Computed values

According to HSE06, a palladium-on-zinc substitution in ZnO (charge -1, spin 1/2, about Cs symmetry, nucleus: Zn with 4 O at 1.97 to 1.98 Å, 5.05 Å from the atom with the most spin) (remark: the isotropic part lacks core polarization) has an isotropic ⁶⁷Zn hyperfine coupling a of 3.03 MHz and an axial ⁶⁷Zn hyperfine coupling b (A∥ = a + 2b) of 0.27 MHz.
At the HSE06 level, Al on In's site next to Zn on In's site in bixbyite In2O3 [Ia-3] (charge 0, spin 1/2, on the In site with 6 O at a mean 2.18 Å and the In site with 6 O at a mean 2.19 Å, about C1 symmetry, nucleus: Zn with 4 O at 2.01 to 2.14 Å, part of the defect, 2.65 Å from the atom with the most spin) (remark: a lower, rearranged state exists; the isotropic part lacks core polarization) shows an isotropic ⁶⁷Zn hyperfine coupling a of -16.6 MHz and an axial ⁶⁷Zn hyperfine coupling b (A∥ = a + 2b) of 1.03 MHz.